First-principles data

crystal  symmetry  case  functional  calculated band-gap energy [eV]  lab value
Au3 In2 P5  R3m  -  DFT-r2SCAN  0.00  -
Al1 F6 Rb1 Sn1  P1  lattice fixed to that of CsSnAlF₆  DD-r²SCANH  8.04  -
Pb4Se2STe  Cm  +2% uniaxial strain along [001], other dimensions held  DFT-HSE06  1.07  -
Nb1 Pd2 Ti3  P4/mmm  -  DFT-HSE06  0.00  -
Bi1 Lu2 O8 P1  C2  -  DFT-HSE06  3.20  -
S6 Sn1 Ti1 Zr1  P3m1  +2% uniaxial strain parallel to [112̄0]  TPSSh  1.06  -
Ti2AuC  R-3m  -  DFT-HSE06  0.00  -
Hf2 Mn1 Rh1  P4/mmm  -  MGGAC  0.00  -
Hg1 Rb2 Se2  I4/mmm  lattice fixed to that of K₂HgSe₂  GW (G0W0@PBE)  3.26  -
CGeSi4  P3m1  -  DFT-HSE06  0.00  -
InTaO4  P21/c  -  DFT-HSE06  5.22  -
HfZr2NiRu2  I4mm  -  HSEsol  0.00  -
Al2 Se2 Te1  I4₁md  uniaxial strain ∥ [100]: -4.5%, transverse dimensions constant  DFT (LDA)  2.16  -
C4 N6  Cmce  at 2 gigapascals  HSE06+D3(BJ)  2.89  -
Mg4 Se3 Te1  Cm  -0.5% uniaxial strain parallel to [010]  DFT-PBEsol  1.91  -
cubic Mg₂Si  -  ε_biax = -2% in the (111) plane  DFT-PBEsol  0.00  unstrained Mg2Si (antifluorite, Fm-3m): band gap 0.78 eV (indirect, extrapolated to 0 K, electrical measurements)
F6 In1 Na2 Tl1  R3  sheared by +1.5% between the [0001] and [112̄0] axes  MS0  4.34  -
Br4 In2 K1 Na1  P2/m  -  LDA (VWN)  2.23  -
Ac2 S1 Se1 Te1  P3m1  -  DFT-r2SCAN  2.54  -
Ca2 S1 Se1  R3m  -  DD-PBE0  3.39  -
Sr3Hg2Mg2P4  P-3m1  -  DFT (LDA)  0.00  -
Rh5 Ta1  Cmmm  -  DFT-HSE06  0.00  -
1T-VSe₂  P3̄m1  ε_biax = -1.6% in the (0001) plane  r²SCAN+D3(BJ)  0.00  -
MgSnZn2O4  Pmm2  -  rVV10  1.28  -